RPBE//r2SCAN+rVV10 run on β-ZrF4(100) slab, reaction Zr(HCOO)2* + 2 F* → Zr vacancy + ZrF2(HCOO)2(g) at a top Zr atom (originally bonded to 6 F), 1.54 nm² supercell (remark: not checked against measurements) finished: energy cost of releasing the etch product from the surface into the gas phase = 0.56 eV
r2SCAN with spin–orbit coupling + Boltzmann transport with a constant relaxation time run on SrHg2Sn2 (C2/m), crystal structure from r²SCAN, cell edges b, c, a in order of increasing length (remark: the same calculation in r2SCAN missed its lab check on Hall coefficients for a constant mean free path; a component's sign depends on the scattering that is assumed) finished: orientationally averaged weak-field ordinary Hall coefficient at 295 K = -9.16 ×10⁻¹⁰ m³/C
HSE run on Sn_B in free-standing monolayer h-BN (remark: such sites, shapes and spins missed their lab check) finished: net spin magnetic moment (q = +1) = 0.0 μB, d_NN(Sn–N), q = +1 = 1.91 Å, q_Bader(Sn), charge state +1 = 2.03 e, net spin magnetic moment (q = 0) = 1 μB, d_NN(Sn–N), q = 0 = 2.00 Å, q_Bader(Sn), charge state 0 = 1.62 e
r²SCAN run on In2O3 in the amorphous phase, H atom (of a hydroxyl; nearest O at 0.984 and 2.04 Å; its O has In at 2.18 Å (which has 6 O), In at 2.23 Å (5 O), In at 2.36 Å (6 O)) at interstitial H (charge +1; as a hydroxyl; nearest metals In at 2.5 Å, In at 2.6 Å, In at 2.9 Å, In at 3.1 Å and In at 3.3 Å) (remark: such values missed their lab check, which had only other elements; a learned potential made the glass; the structure isn't a minimum in HSE06) finished: nuclear quadrupole coupling constant C_Q of ²H = 0.244 MHz, quadrupolar asymmetry parameter η_Q = 0.08
r2SCAN+rVV10 run on 2-atom ruthenium cluster on the bare (110) surface of rutile TiO2, lowest-energy structure found, unreacted with the surface (remark: this method missed its lab check; depends on the slab's thickness) finished: E_b/n relative to isolated adatoms (positive = attractive) = 1.05 eV, detachment energy of one atom to an isolated adatom = 2.11 eV, per-atom energy with the bulk metal as zero = 3.11 eV, E_b = (E_slab + n E_atom − E_cluster/slab)/n = 3.56 eV
DD-PBE0 run on N on O's site in amorphous In-Ga-Zn oxide (In:Ga:Zn = 4:1:1), at an O site originally bonded to Zn at 2.02 Å, In at 2.16 Å, In at 2.16 Å, In at 2.39 Å (remark: a learned potential made the glass; not checked against measurements, and a related check on crystals missed; a single hole may be bound too weakly; one site in one model) finished: effective correlation energy U = 0.19 eV
rev-vdW-DF2 run on the reaction CH2CH* + O* → C2H2* + OH* on Ru(10-11) finished: length of the breaking C-H bond in the transition state = 1.40 Å, H···O distance in the TS geometry (bond making) = 1.37 Å, transition-state imaginary-mode wavenumber with immobile slab atoms, sign dropped = 1489 cm^-1, q_ads(TS), net Bader charge = -1.20 e, ΔZPE‡ (forward) = -0.15 eV
r²SCAN run on reduced-density amorphous InGaZnO4 (ρ = 5.24 g cm⁻³), O atom (bonded to 2 In, 1 Ga and 1 Zn; 2.84 Å from the defect) at an O vacancy (charge 0; the missing O was bonded to 2 Ga and 1 Zn; nearest metals Zn at 1.5 Å, Ga at 1.5 Å, Ga at 2.6 Å, In at 3.3 Å and In at 3.8 Å) (remark: not checked against measurements; a learned potential made the glass; includes a lasting rearrangement of the glass; with the core hole its sign may differ) finished: initial-state ΔBE(O 1s) vs. the O mean in the defect-free film = 0.25 eV, initial-state O 1s core-level binding energy shift relative to the same atom in the defect-free structure = -0.34 eV
transition-state theory on r2SCAN+rVV10 run on borophosphosilicate glass (Si28B6P4O75, B:P:Si = 3:2:14), reaction P-O + H2 → P-H + H-O of one molecule with one P-O bond, attack on P in one PO4 unit, breaking a representative 1.56 Å bond to the O that bridges 1 P and 1 Si at 147° (remark: not checked against measurements; the glass is a bond-switching model; may be several orders of magnitude too high; the highest of 2 saddles; the H passes by way of another atom; a higher saddle may lie on the way; no tunnelling or back reaction) finished: log10 rate coefficient (s⁻¹, molecule already at the bond, 25 °C) = -30.1, log10(r/s⁻¹) for the per-bond rate r at 25 °C and an equilibrium gas pressure of 1 bar = -31.8
r2SCAN+rVV10 run on lone vanadium atom on a free-standing one-layer 1H-WSe2 membrane with one missing Se atom in the top face, adatom binding site reached from the lower side finished: Bader partial charge of vanadium = 0.98 e, μ_V (Hirshfeld) = 3.17 μB, total spin magnetic moment = 3 μB, distance of closest approach between V and Se atoms = 2.44 Å, distance of closest approach between V and W atoms = 3.13 Å
RPBE run on Al on Ti sites of the (011) twin boundary in the C54 polymorph of TiSi2, 0.88 solutes/nm², a < b < c setting (remark: not checked against measurements) finished: segregation energy at the most favorable site relative to the corresponding bulk TiSi2 site, negative if segregating = -0.49 eV
r²SCAN run on 4H-SiC (P63mc), C on Si's site next to P on Si's site, 4H polytype, charge +1, C1 symmetry, atom: the defect's P, with 4 C as neighbours finished: largest wavenumber from the one-atom partial Hessian (rest of the lattice frozen) = 519 cm^-1, Einstein wavenumber along the intermediate principal axis (all other atoms fixed) = 511 cm^-1, Einstein wavenumber along the softest principal axis (all other atoms fixed) = 482 cm^-1
rev-vdW-DF2 run on one Al atom on free-standing monolayer 1H-NbS2 with two S vacancies, one in each face and as close as they can be, at the transition state for passing through finished: energy cost of deforming the sheet = 2.19 eV
r2SCAN ΔSCF on r2SCAN+rVV10 geometries run on dried a-SiO2 slab with a free OH coverage of 1.4 nm⁻² and strained Si exposed at the surface, N atom (bonded to H and 2 C) of intact adsorbed pyrrole, 0.69 nm⁻² coverage (remark: its lab check passed, but had no case like this; one small patch, and a learned potential made the glass; the surface is metastable, as it has a lower form) finished: nitrogen 1s ionisation energy referred to the adsorbate-free surface's vacuum level after calibration against a single measured line = 407.20 eV
RPBE + transition-state theory with r2SCAN vibrations run on CoSi (cobalt monosilicide) (P213), stoichiometric composition (remark: the same calculation in r2SCAN missed its lab check on diffusion in compounds; a lower path may exist) finished: Arrhenius activation energy of the Co net-transport diffusion coefficient (not the tracer one) at 300 °C = 3.57 eV, log₁₀(D / cm² s⁻¹) for net Co transport at 100 °C (non-tracer) = -48.9, log₁₀(D / cm² s⁻¹) for net Co transport at 300 °C (non-tracer) = -32.2, log₁₀(D / cm² s⁻¹) for net Co transport at 400 °C (non-tracer) = -27.5
RPBE run on C substituting for Si at the Σ3 (112)[1-10] symmetric tilt boundary in fluorite CoSi2, 1.04 nm² per solute atom (remark: not checked against measurements) finished: ΔE_seg for the lowest-energy segregation site, bulk CoSi2 substitutional reference (negative = attractive) = -0.68 eV
LAK on r2SCAN geometries run on a-InGaZnO (In:Ga:Zn = 5:1:6), In atom (bonded to 6 O; to 5 O without the defect; 3.33 Å from the defect) at interstitial H (charge -1; as H on metal; nearest metals Zn at 1.7 Å, Zn at 1.7 Å, Zn at 1.8 Å, In at 2.9 Å and Zn at 3.3 Å) (remark: such values missed their lab check, which had only other elements; a learned potential made the glass; usually not the lowest form at this charge; includes a lasting rearrangement of the glass) finished: QCC C_Q for In-115 = -351 MHz
r2SCAN+rVV10 run on AlMeCl2 adsorbed on bare TiN(100), adsorbed as the whole molecule, 0.86 per square nanometre finished: shortest bond from adsorbate Cl to surface Ti = 2.65 Å, shortest bond from adsorbate Al to surface N = 1.89 Å, largest change in Al-Cl bond length on adsorption = 0.114 Å, largest change in Al-C bond length on adsorption = 0.027 Å, largest change in C-H bond length on adsorption = 0.005 Å
PBEsol ΔSCF on r2SCAN+rVV10 geometries run on hydroxylated m-HfO2(-111) with terminal and bridging OH coverages of 2.3 and 2.3 nm⁻², surface O atom (bonded to 3 Hf, and to Hf of the adsorbate; 0.9 Å below the adsorbate-free surface's top heavy atom) beside the adsorbed product of the step O-H* + O-HfBr3* → (O)2HfBr2* + HBr (earlier: HfBr4 binds at O-H and loses Br as HBr), 0.76 nm⁻² coverage (remark: its lab check passed, but had no case like this; the product may have lower forms) finished: oxygen 1s ionisation energy referred to the adsorbate-free surface's vacuum level after calibration against a single measured line = 535.51 eV, oxygen 1s core-electron binding energy shift (ΔCEBE) from the same level in the substrate = 0.16 eV
ωB97X-D3(BJ) run on gas-phase abstraction Ru(Me-amd)2(CO)2 + H → Ru(CH3NC(CH2)NCH3)(Me-amd)(CO)2 + H2, Me-amd: N,N'-dimethylacetamidinate finished: Hirshfeld atomic charge of ruthenium in product 1 = 0.42 e, d(H–H) of the new bond in the second product = 0.76 Å, Mayer bond order of the new H-H bond in the second product = 1.00
RPBE on r2SCAN geometries run on TiTaN2 (I41/amd), Cu interstitial (Cu(i)), alloy with an ordered atomic arrangement (remark: not checked against measurements) finished: solution energy of Cu relative to bulk Cu = 7.24 eV
RPBE//rev-vdW-DF2 run on the reaction O2* → 2 O* on Rh(111) precovered with 1.3 acac per nm², 1.57 nm² cell, acac: acetylacetonate finished: E_a from the adsorbed reactant = 0.09 eV, transition-state energy relative to the separately adsorbed products = 2.59 eV
B2GP-PLYP-D3(BJ)//ωB97X-D3(BJ) run on gas-phase dissociation MoCp(allyl)(CO) → Mo(allyl)(CO) + Cp (remark: not checked against measurements; a ground state's spin is unsure; spin-contaminated) finished: bond dissociation energy at 0 K = 4.83 eV
r2SCAN+rVV10 run on Hf0.5Zr0.5O2:Lu (Pca2₁, 6.25% cation-site substitution, 1.56% of O sites vacant for charge balance), Hf15Zr15Lu2O63 SQS (one configuration), (001) film, in-plane strain -2% biaxial, single domain, long axis labelled 1, polarization axis labelled 3 with its sense taken from the fluorite parent (remark: not checked against measurements) finished: d33,f (clamped film, out-of-plane) = -1.92 pm/V